Calculated properties

We ran B1WC on K6Fe2O5 (potassium iron oxide) (Cm) and found that its computed widest gap near the Fermi level is 2.702 eV, its computed gap between filled and empty levels is 2.702 eV and its largest spin moment on one atom is 3.473 μB. We ran GGA-PBEsol on Mg incorporated on the Zn sublattice (Mg(Zn)) in ZnV2O6 (zinc vanadium oxide) (C2) (substitution level 1/4) (remark: doubtful: this method may have relaxed the cell to another structure than the given one) and found that its lattice constant a is 9.694 Å, its lattice constant b is 3.574 Å, its lattice constant c is 6.775 Å, its mean distance from the doped site to its 4 nearest neighbours is 2.063 Å and its change in volume per atom is -3.172 %. When the (1 0 1) face of Pt-Au compound PtAu (P4/nmm) (film thickness 10.6 Å) is calculated with BEEF-vdW, the work function is 5.50 eV. We ran GGA-PBEsol on La2YRhPd2Sn3 (Amm2) and found that its lowest optical phonon at the zone centre (negative if imaginary) is 84.90 cm⁻¹. When the (1 1 0) face of Sc-Ru-Pd compound Sc4RuPd3 (P4/mmm) (film thickness 4.5 Å) is calculated with r²SCAN, the surface energy is 1.48 J/m². We ran PET-MAD-S 1.6+D3(BJ) (machine-learned potential) on InGa5Se5S (Cm) and found that its bulk modulus is 33 GPa. We ran HSE06+SOC on vanadium incorporated on the W sublattice (next to 5 S and 1 Te) in a sheet of W2S3Te (substitution level 1/12) (remark: doubtful) and found that its electron affinity is 5.52 eV. When a neutral vacant Al site (Va(Al)) in Nb-Ru-Ni-Al compound NbRuNiAl (I-4m2) (calculated in a cell of 32 atoms) is calculated with r²SCAN, the density of states within about 0.4 eV of the Fermi level is 0.593 states/eV per atom. When a neutral Mg vacancy (site 2 of 3) in Mg6CrNiO8 (P4/mmm) (32-atom cell) is calculated with r²SCAN, the density of states within about 0.4 eV of the Fermi level is 0.005 states/eV per atom, the net spin moment of the cell is 10 μB and the largest spin moment on one atom is 2.615 μB. When a neutral H interstitial (H(i)) in Cd4Se3Te (Pm) (32-atom supercell, referenced to the pure elements) is calculated with mBEEF (remark: doubtful: it includes the strain energy of another functional's geometry), the formation energy is 2.13 eV. We ran SevenNet-0 (machine-learned potential) on the Sr-Ni-Cu-Ga compound SrNiCu2Ga4 (R-3m) and found that its elastic constant C11 is 116.6 GPa, its elastic constant C12 is 80.51 GPa, its elastic constant C13 is 53.81 GPa, its elastic constant C33 is 106.9 GPa and its elastic constant C44 is -11.91 GPa. When CaAu2In (P63/mmc) is calculated with GGA-PBEsol (remark: without LO-TO splitting), the highest zone-center phonon frequency is 201 cm⁻¹.